PBE+D3 gives a Sn dopant on a Sb site in Sb₂Se₂Te [No. 166] (+3% biaxial strain in the (0001) plane (indexed on the ordered cell), 1 in 14) (remark: doubtful: it includes the strain energy of another functional's geometry) a substitution energy of -0.35 eV.
rev-vdW-DF2 gives a Te dopant on a S site in AuTa₅S [No. 216] (1 of 4 replaced) (remark: doubtful: it includes the strain energy of another functional's geometry) a substitution energy of 3.86 eV.
SCAN predicts that an In dopant on a Cu site in ZnCuSe₂ [No. 160] (1 of 7 replaced) (remark: doubtful: it includes the strain energy of another functional's geometry) has a substitution energy of -1.73 eV.
PET-OMAD-S (machine-learned potential) predicts that a Ti dopant on a Hf site in C15 W₂Hf [No. 227] (1 of 8 replaced) has a substitution energy of 0.64 eV.
PBE+D3(BJ) gives an In dopant on a Mg site (next to 3 Bi and 3 Sb) in Mg₃SbBi [No. 156] (doped at 1 in 18, biaxially strained by -0.8% in the (0001) plane) (remark: doubtful: it includes the strain energy of another functional's geometry) a substitution energy of 0.92 eV.
LAK gives a N dopant on a C site in rock salt GeC [No. 225] (1 of 16 replaced) (remark: doubtful: it includes the strain energy of another functional's geometry) a substitution energy of -2.09 eV.
GGA-PBE gives a Ca dopant on a Li site in Ag₂LiNaCl₄ [No. 25] (1 of 4 replaced) (remark: doubtful: it includes the strain energy of another functional's geometry) a substitution energy of -0.46 eV.
GGA-PBE gives a Hg dopant on a Ga site in AlGaP₂ [No. 115] (1 of 8 replaced) (remark: doubtful) a substitution energy of 1.96 eV.